Computed values

[DFT (r2SCAN)] orthorhombic AgPtSbS2 (150) (Cmc21, No. 36): γ_surf = 0.60 J m⁻²
[DFT (LDA)] cubic Sc3MgC (211) (Pm-3m, No. 221): γ_surf = 1.71 J m⁻²
[r2SCAN+rVV10] monoclinic Pb7HgTi12O32 (001) (Cm, No. 8): γ_surf = 0.30 J m⁻²
[DFT (r2SCAN)] rhombohedral Pt9Ag17Al (11-20) (R3m, No. 160): γ_surf = 1.36 J m⁻²
[DFT (r2SCAN)] tetragonal Tb5Zn4Tl (105) (P4/mmm, No. 123): γ_surf = 1.08 J m⁻²
[DFT (r2SCAN)] SrUO3 (Pnma), (010) surface (remark: may be polar): γ_surf = 0.81 J m⁻²
[DFT (r2SCAN)] orthorhombic Sm2Ir2Ge (001) (Immm, No. 71): γ_surf = 1.05 J m⁻²
[DFT (r2SCAN)] WC-type ZrTe (11-20): γ_surf = 1.11 J m⁻²
[DFT (r2SCAN)] trigonal RbGeIO6 (0001) (P312, No. 149): γ_surf = 0.39 J m⁻²
[DFT (r2SCAN)] MnPt6Zn5 (Cmmm), (021) surface: γ_surf = 1.83 J m⁻²
[DFT (r2SCAN)] Y2ZnS4 thiospinel (210): γ_surf = 0.70 J m⁻²
[DFT (r2SCAN)] tetragonal LaNi4Zn8 (101) (I4/mmm, No. 139), no spin: γ_surf = 1.32 J m⁻²
[r2SCAN+rVV10] AgAlSnTe4 (I-4), (213) surface (remark: may be polar): γ_surf = 0.53 J m⁻²
[DFT (r2SCAN)] cubic RuSeS (100) (P213, No. 198): γ_surf = 1.13 J m⁻²
[r2SCAN+rVV10] scheelite ZrGeO4 (103): γ_surf = 1.78 J m⁻²
[DFT (r2SCAN)] tetragonal Mg8HgBe7Te16 (100) (I-4, No. 82): γ_surf = 0.36 J m⁻²
[r2SCAN+rVV10] monoclinic Na2SbBr5 (010) (C2, No. 5): γ_surf = 0.19 J m⁻²
[DFT (r2SCAN)] monoclinic Cs12PbHg11Sb12Se36 (11-1) (Cm, No. 8): γ_surf = 0.14 J m⁻²
[r2SCAN+rVV10] TlBiSe2 (R-3m), (0001) surface: γ_surf = 0.34 J m⁻²
[DFT (r2SCAN)] L21 Fe2TiAl (100): γ_surf = 1.99 J m⁻²
[DFT (r2SCAN)] orthorhombic Ca2Al2O5 (211) (Ima2, No. 46): γ_surf = 1.60 J m⁻²
[DFT (r2SCAN)] YZrRu2 (P4/mmm), (111) surface: γ_surf = 2.13 J m⁻²
[DFT (r2SCAN)] rhombohedral Sr2Rh3Sn (01-12) (R-3m, No. 166): γ_surf = 1.09 J m⁻²
[DFT (r2SCAN)] orthorhombic LaAgSi2 (131) (Cmcm, No. 63): γ_surf = 1.00 J m⁻²
[DFT (r2SCAN)] orthorhombic Ni5ZnGa2 (001) (Cmmm, No. 65), no spin: γ_surf = 2.10 J m⁻²
[DFT (r2SCAN)] orthorhombic Cu2CdSiTe2S2 (113) (Fmm2, No. 42): γ_surf = 0.35 J m⁻²
[r2SCAN+rVV10] Bi2AsTe (R-3m), (10-14) surface: γ_surf = 0.40 J m⁻²
[r2SCAN+rVV10] tetragonal Ti3Ge (101) (I-4, No. 82): γ_surf = 2.11 J m⁻²
[r2SCAN+rVV10] BiInS2 (R-3m), (10-17) surface: γ_surf = 0.35 J m⁻²
[DFT (r2SCAN)] Lu7Pd2Te2 (Imm2), (001) surface: γ_surf = 0.92 J m⁻²
[r2SCAN+rVV10] LaOS (Cmce), (310) surface: γ_surf = 0.99 J m⁻²
[DFT (r2SCAN)] orthorhombic Y3Cu4Si4 (001) (Immm, No. 71): γ_surf = 1.67 J m⁻²